amorphous In-Ga-Zn oxide (In:Ga:Zn = 3:1:2), O atom (neighbours Ga at 1.84 Å (which has 4 O), Zn at 1.95 Å (5 O), Zn at 2.04 Å (4 O), In at 2.15 Å (6 O)), defect-free, quenched sample 2, rearranged to a lower form, 1 eV broadening, energy scale calibrated to ZnO's measured peak by r²SCAN with half a core hole (remark: not checked against measurements; a learned potential made the glass) => O K-edge absorption cross section at the 1st of 4 peaks 1.28 Mb, σ_peak (O K-edge, 2nd of 4 peaks) 0.89 Mb, O K-edge absorption cross section at the 3rd of 4 peaks 0.84 Mb, maximum cross-section of the 4th of 4 peaks in the O K-edge absorption spectrum 0.60 Mb
low-density amorphous InGaZnO4 (5.53 g/cm³), O atom (neighbours Ga at 1.85 Å (which has 4 O), Zn at 2.04 Å (3 O), Zn at 2.05 Å (5 O), In at 2.14 Å (5 O)), defect-free, melt-quenched sample 3, broadened by 1 eV, energy scale aligned to the experimental peak of ZnO by r²SCAN with half a core hole (remark: not checked against measurements; a learned potential made the glass) => O K-edge absorption cross section at the 1st of 2 peaks 1.36 Mb, σ_peak (O K-edge, 2nd of 2 peaks) 1.01 Mb